{"formula": "amorphous SiO2 with 4.1 Si-CH3 groups/nm²", "case": "F atom (bonded to Hf; F-Hf 1.94 Å; one of 2 alike) of intact adsorbed HfF4, surface coverage 0.69 nm⁻²", "xc": "HSE06 ΔSCF on r2SCAN+rVV10 geometries", "remark": "not checked against measurements; one small patch, and a learned potential made the glass", "chemical shift ΔEb of the fluorine 1s binding energy relative to fluorine bonded to hafnium in HfF4 vapour [eV]": -3.35}
{"formula": "bare (110) face of RuAl", "case": "F atom (bonded to Mo) of intact adsorbed MoF6, surface coverage 1.00 nm⁻²", "xc": "RPBE ΔSCF on r2SCAN+rVV10 geometries", "remark": "not checked against measurements; partly dissociated, with a bond stretched by over 18%; at best metastable, as a reacted form is lower", "F 1s XPS chemical shift referenced to F bonded to Mo in the free MoF6 molecule after addition of the adsorbate-free surface's work function [eV]": -5.16}
{"formula": "diamond cubic Si", "sg": "Fd-3m", "case": "interstitial F, charge -1, atom: F with 10 Si at 2.31 to 2.77 Å, part of the defect", "xc": "PBEsol ΔSCF on r2SCAN geometries", "remark": "such values missed their lab check, which had only other elements; one k-point can split like atoms by about 0.3 eV", "F 1s BE shift referenced to the F_i defect with charge +1 [eV]": -5.08}
{"formula": "bare, unpassivated (-111) surface of the monoclinic polymorph of HfO2", "case": "F atom (in F5W; bonded to W; F-W 1.86 Å; one of 2 alike) of reacted WF6 (split into F5W (on Hf and O) and F (on Hf)), surface coverage 0.76 nm⁻²", "xc": "HSE06 ΔSCF on r2SCAN+rVV10 geometries", "remark": "not checked against measurements; other products may be lower", "chemical shift ΔEb of the fluorine 1s binding energy relative to fluorine bonded to tungsten in WF6 vapour [eV]": -3.83}
{"formula": "Ru(0001)-(2×2) with 0.25 ML of O in hcp sites", "case": "F atom (bonded to N; one of 3 alike) of intact adsorbed NF3, surface coverage 0.99 nm⁻²", "xc": "RPBE ΔSCF on r2SCAN+rVV10 geometries", "remark": "not checked against measurements; at best metastable, as a reacted form is lower", "F 1s XPS chemical shift referenced to F bonded to N in the free NF3 molecule after addition of the adsorbate-free surface's work function [eV]": -3.49}
{"formula": "bare (0001)-oriented β-Si3N4 surface", "case": "F atom (bonded to Si of the surface; one of 2 alike) of reacted WF6 (split into F4W (on N and Si) and 2 × F (on Si)), surface coverage 0.67 nm⁻²", "xc": "r2SCAN ΔSCF on r2SCAN+rVV10 geometries", "remark": "not checked against measurements; the surface is metastable, as it has a lower form; other products may be lower", "chemical shift ΔEb of the fluorine 1s binding energy relative to fluorine bonded to tungsten in WF6 vapour [eV]": -1.67, "F 1s initial-state shift vs. W-bound F in WF6(g) [eV]": -1.17, "screening contribution to the F 1s binding energy shift with respect to F bound to W in gaseous WF6 [eV]": -0.50}
{"formula": "bare (10-10) face of AlN", "case": "F atom (bonded to W; F-W 1.82 Å; one of 2 alike) of intact adsorbed WF6, surface coverage 1.08 nm⁻²", "xc": "HSE06 ΔSCF on r2SCAN+rVV10 geometries", "remark": "not checked against measurements; partly dissociated, with a bond stretched by over 18%; at best metastable, as a reacted form is lower; less sure, as electrons probably drifted into a level that the hole pulls down", "chemical shift ΔEb of the fluorine 1s binding energy relative to fluorine bonded to tungsten in WF6 vapour [eV]": -2.38}
{"formula": "bare alpha-Al2O3 (0001)", "case": "F atom (bonded to Mo; F-Mo 1.85 Å) of intact adsorbed MoF6, surface coverage 0.73 nm⁻²", "xc": "r2SCAN ΔSCF on r2SCAN+rVV10 geometries", "remark": "not checked against measurements; partly dissociated, with a bond stretched by over 18%; at best metastable, as a reacted form is lower; a bond of the surface opens; less sure, as electrons probably drifted into a level that the hole pulls down; a charge-transfer final state, so the main line may lie higher", "chemical shift ΔEb of the fluorine 1s binding energy relative to fluorine bonded to molybdenum in MoF6 vapour [eV]": -3.28, "screening contribution to the F 1s binding energy shift with respect to F bound to Mo in gaseous MoF6 [eV]": -1.51}
{"formula": "bare (110) face of NiAl", "case": "F atom (bonded to 2 Al of the surface; one of 2 alike) of reacted XeF2 (split into Xe (with no bond to the surface) and 2 × F (on Al)), surface coverage 1.08 nm⁻²", "xc": "RPBE ΔSCF on r2SCAN+rVV10 geometries", "remark": "not checked against measurements; other products may be lower", "F 1s XPS chemical shift referenced to F bonded to Xe in the free XeF2 molecule after addition of the adsorbate-free surface's work function [eV]": -1.78}
{"formula": "clean Mo(110) surface", "case": "F atom (bonded to C, and to Mo of the surface; F-C 1.45 Å, F-surface Mo 2.34 Å; one of 2 alike) of intact adsorbed hexafluorobutadiene, surface coverage 0.89 nm⁻²", "xc": "RPBE ΔSCF on r2SCAN+rVV10 geometries", "remark": "not checked against measurements; at best metastable, as a reacted form is lower", "core-level shift (CLS) of F 1s, after addition of the surface's pre-adsorption work function, with respect to F bonded to C and 1.31 Å from its heavy neighbour in the free C4F6 molecule [eV]": -4.34}
{"formula": "bare, unpassivated (-111) surface of the monoclinic polymorph of ZrO2", "case": "F atom (bonded to 3 Zr of the surface) of reacted F2 (split into 2 × F (on Zr)), surface coverage 0.75 nm⁻²", "xc": "HSE06 ΔSCF on r2SCAN+rVV10 geometries", "remark": "not checked against measurements; other products may be lower", "F 1s CLS vs. F-bonded F in gas-phase F2 [eV]": -6.41}
{"formula": "monoclinic HfZrO4", "sg": "Pc", "case": "F(O)–C(O) pair, polar orthorhombic phase, Hf and Zr in alternate (001) planes, charge +1, on the O site with 2 Zr at 2.04 to 2.16 Å and 1 Hf at 2.13 Å and the O site with 2 Hf at 2.04 to 2.13 Å and 1 Zr at 2.17 Å, atom: F with 2 Hf at 2.14 to 2.21 Å, 1 Zr at 2.46 Å and 4 O at 2.53 to 2.75 Å, part of the defect", "xc": "PBEsol ΔSCF on r2SCAN geometries", "remark": "such values missed their lab check, which had only other elements", "F 1s BE shift referenced to the fluorine-on-oxygen defect with charge +1 [eV]": -0.28}
{"formula": "amorphous InGaZnO4 with a surface OH density of 6.9 nm⁻²", "case": "F atom (bonded to Mo; accepting an H bond from O; one of 4 alike) of intact adsorbed MoF6, surface coverage 0.86 nm⁻²", "xc": "HSE06 ΔSCF on r2SCAN+rVV10 geometries", "remark": "not checked against measurements; one small patch, and a learned potential made the glass; the surface is metastable, as it has a lower form; at best metastable, as a reacted form is lower; a bond of the surface opens", "chemical shift ΔEb of the fluorine 1s binding energy relative to fluorine bonded to molybdenum in MoF6 vapour [eV]": -3.59}
{"formula": "fluorite CaF2", "case": "F(i), charge -1, atom: F with 8 F at 2.50 to 2.51 Å and 6 Ca at 2.59 Å, part of the defect", "xc": "r2SCAN ΔSCF", "remark": "such values missed their lab check, which had only other elements", "ΔBE(F 1s) vs. defect-free bulk [eV]": -2.23, "initial-state term of ΔEB(F 1s) (defective minus perfect crystal) [eV]": -2.09, "final-state contribution to the F 1s core-level shift relative to the perfect crystal [eV]": -0.14}
{"formula": "zinc-blende SiGe", "case": "H(i)–F(i) pair, an ordered alloy, charge 0, atom: F with 1 Si at 1.71 Å, part of the defect", "xc": "PBEsol ΔSCF on r2SCAN geometries", "remark": "such values missed their lab check, which had only other elements; one k-point can split like atoms by about 0.3 eV", "F 1s BE shift referenced to the F_i defect with charge -1 [eV]": 1.30}
{"formula": "TaN(100) (cubic, clean, distorted)", "case": "F atom (bonded to Mo; 3.4 Å above the adsorbate-free surface's top heavy atom) of intact adsorbed MoF6, surface coverage 0.65 nm⁻²", "xc": "RPBE ΔSCF on r2SCAN+rVV10 geometries", "remark": "not checked against measurements; the thin slab distorts; the surface is metastable, as it has a lower form; the slab is probably too thin, so it may be 0.4 eV off; at best metastable, as a reacted form is lower", "F 1s XPS chemical shift referenced to F bonded to Mo in the free MoF6 molecule after addition of the adsorbate-free surface's work function [eV]": -6.85}
{"formula": "wurtzite GaN", "sg": "P63mc", "case": "P(N)–F(N) pair, charge 0, atom: F with 3 Ga at 1.91 to 2.46 Å, part of the defect", "xc": "PBEsol ΔSCF on r2SCAN geometries", "remark": "such values missed their lab check, which had only other elements", "F 1s BE shift referenced to the fluorine-on-nitrogen defect with charge +2 [eV]": -1.66}
{"formula": "bare NiSi(010), in the setting Pnma, whose b is the shortest axis", "case": "F atom (bonded to W, and to Si of the surface; F-W 2.25 Å, F-surface Si 1.68 Å) of intact adsorbed WF6, coverage 0.89 per nm²", "xc": "r2SCAN ΔSCF on r2SCAN+rVV10 geometries", "remark": "not checked against measurements; the thin slab distorts; the surface is metastable, as it has a lower form; partly dissociated, with a bond stretched by over 18%; at best metastable, as a reacted form is lower", "F 1s XPS chemical shift referenced to F bonded to W in the free WF6 molecule after addition of the adsorbate-free surface's work function [eV]": -2.64, "F 1s initial-state shift vs. W-bound F in WF6(g), adsorbate-free surface work function added [eV]": -0.32, "final-state term of ΔBE(F 1s) vs. F bonded to W in gas-phase WF6, after adding the work function Φ of the adsorbate-free surface [eV]": -2.32}
{"formula": "4H-SiC", "case": "F(C)–B(Si) pair, 4H polytype, charge 0, on the C site with 4 Si at 1.89 Å and the Si site with 4 C at 1.89 to 1.90 Å, atom: F with 1 Si at 1.64 Å, part of the defect", "xc": "HSE06 ΔSCF on r2SCAN geometries", "remark": "such values missed their lab check, which had only other elements", "F 1s BE shift referenced to the fluorine-on-carbon defect with charge +1 [eV]": -1.76}
{"formula": "bare (001) surface of C54-TiSi2", "case": "F atom (bonded to C; F-C 1.30 Å) of intact adsorbed hexafluorobutadiene, surface coverage 0.64 nm⁻²", "xc": "r2SCAN ΔSCF on r2SCAN+rVV10 geometries", "remark": "not checked against measurements; the thin slab distorts; the surface is metastable, as it has a lower form; at best metastable, as a reacted form is lower; a charge-transfer final state, so the main line may lie higher", "core-level shift (CLS) of F 1s, after addition of the surface's pre-adsorption work function, with respect to F bonded to C and 1.31 Å from its heavy neighbour in the free C4F6 molecule [eV]": -1.90, "final-state (screening) part of the F 1s shift (relative to F bonded to C in gaseous C4F6, 1.31 Å from its heavy neighbour, after adding the adsorbate-free surface's work function) [eV]": -2.11}
{"formula": "monoclinic Ga2O3", "case": "F(O)–C(O) pair, charge +1, on the O site with 3 Ga at 1.84 to 1.94 Å, atom: F with 3 Ga at 1.91 to 2.26 Å, part of the defect", "xc": "PBEsol ΔSCF on r2SCAN geometries", "remark": "such values missed their lab check, which had only other elements", "F 1s BE shift referenced to the fluorine-on-oxygen defect with charge +1 [eV]": -0.18}